First-principles data

DD-PBE0 on HSE06 geometries run on wurtzite AlN, Os-on-Al substitution (OsAl), charge +3, spin 1, about C3v symmetry, nucleus: Al with 4 N at 1.84 to 2.03 Å, 3.1 Å from the atom with the most spin, mean of 3 alike finished: ²⁷Al quadrupolar coupling constant = 15.2 MHz, Voronoi spin population of the atom = 0.013 electrons
DD-PBE0 on HSE06 geometries run on alpha-Al2O3 [R-3c], F on O's site next to F on O's site, charge +1, spin 1/2, about C2 symmetry, nucleus: Al with 4 O at 1.80 to 1.99 Å, with the most spin, mean of 2 alike (remark: this charge is never the stable one) finished: ²⁷Al quadrupolar coupling constant = -2.00 MHz, Voronoi spin population of the atom = 0.231 electrons
PBEsol on HSE06 geometries run on sinoite (Si2N2O), N-Al pair (NO–AlSi), charge 0, spin 1, about C1 symmetry, nucleus: Al with 4 N at 1.78 to 1.88 Å, part of the defect, 1.88 Å from the atom with the most spin finished: ²⁷Al quadrupolar coupling constant = 9.58 MHz, Voronoi spin population of the atom = -0.002 electrons
HSE06 run on β-Si3N4 [P63/m, hexagonal], Mg-Al pair (MgSi–AlSi), charge 0, spin 1/2, about C1 symmetry, nucleus: Al with 4 N at 1.79 to 1.96 Å, part of the defect, 4.65 Å from the atom with the most spin finished: ²⁷Al quadrupolar coupling constant = 10.6 MHz, asymmetry of the EFG tensor = 0.63, Voronoi spin population of the atom = 0.000 electrons